Simulation summary

Q: What does DFT-PBEsol give for cubic perovskite PbCsCl3?
A: The electron effective mass m* is 0.25 m_e.

Task: estimate the PET-OMat-S (machine-learned potential) result for the yttrium scandium nitride YSc2N3 in #139 ((001) biaxial strain, ε = +0.8%).
Answer: average volume per atom 12.8 Å³ per atom